Computed values

## tetragonal NbSr2O4 in I4/mmm
LDA results
density of states within about 0.2 eV of the Fermi level: 0.410 states/eV per atom

## InZn3, (001) thin film, ca. 8 Å thick, outermost indium exchanged for lead
GGA-PBEsol results
work function: 4.2 eV

## tetragonal InAuTe2 in I-42m
r²SCAN results
mean electron effective mass: 0.27 electron masses

## SnGe7 in Pm, neutral Ge vacancy (site 9 of 14), 32-atom cell
r²SCAN results
remark: doubtful: a label or description may not fit the structure that was computed
density of states within about 0.4 eV of the Fermi level: 0.168 states/eV per atom